First-principles data

r²SCAN molecular dynamics gives the recoil ejection of HfF4 from the surface of fluorinated monoclinic HfO2(-111), with 18.3 F per nm², then modified (O replaced by 2 F: 2.3 per nm²) (outward normal recoil on the HfF4 moiety as a whole, bridging ligands shared with neighbours included, surface coordination 3 Hf-F/2 F-Hf, Hf 1.52 Å down from the highest atom, 1.31 nm² surface cell, 0 K, 10.42 eV, one trajectory) (remark: may be off, as the trajectory didn't conserve energy well) a magnetic moment within the HfF4's atomic spheres (at 20.04 fs) of 0.00 μB, a magnetic moment within the HfF4's atomic spheres (at 41.04 fs) of 0.00 μB, a magnetic moment within the HfF4's atomic spheres (at 65.04 fs) of 0.00 μB, a magnetic moment within the HfF4's atomic spheres (at 98.04 fs) of 0.00 μB, a magnetic moment within the HfF4's atomic spheres (at 142.74 fs) of 0.00 μB and a magnetic moment within the HfF4's atomic spheres (at 211.75 fs) of 0.00 μB.